Computed values

PET-OMat-S+D3(BJ) (machine-learned potential) predicts that Mg$_{2}$TiSiN$_{4}$ [No. 31] has a compression modulus of 159 GPa.
PBEsol predicts that Cr2HfVN4 [R3m] (remark: doubtful) has a compression modulus of 263 GPa.
PBEsol predicts that AuCu2SiS4 [I-42m] has a compression modulus of 93 GPa.
PET-OMat-S+D3(BJ) (machine-learned potential) gives Cs5Na3Te8 [Cm] a compression modulus of 14 GPa.
rVV10 predicts that Ta2ReS5Se [Cm] has a compression modulus of 54 GPa.
PBEsol gives TiNbAl [P63/mmc] a compression modulus of 148 GPa.
PET-MAD-S 1.6 (machine-learned potential) predicts that hafnium niobium nitride (Hf$_{5}$NbN$_{6}$) [No. 155] has a compression modulus of 221 GPa.
PBEsol gives MoGeSi [No. 123] a compression modulus of 199 GPa.
PET-OMat-S+D3(BJ) (machine-learned potential) predicts that BiSb$_{3}$S$_{2}$Se$_{2}$Te$_{2}$ [No. 6] has a compression modulus of 32 GPa.
PBEsol gives Mg2La8Ag4ZnCu [P2/m] a compression modulus of 51 GPa.
PET-OMat-S (machine-learned potential) gives BaSrLa$_{2}$N$_{2}$Se$_{2}$ [No. 7] a compression modulus of 40 GPa.
MEAM (force field) gives Co4FeNi3 [P-6m2] a compression modulus of 216 GPa.